First-principles data

Formula, Symmetry, System, Method, Result
GaAl2As3, I-4m2, +2% uniaxial strain along [001], DFT-HSE06, calculated band gap 2.03 eV
AgAlS2, R-3m, "+2% biaxial strain in the (0001) plane, other dimensions held", DFT-r2SCAN, mean distance to the nearest neighbour 2.384 Å; shortest distance from Al to its first shell of neighbours 2.435 Å; longest distance from Al to its first shell of neighbours 2.435 Å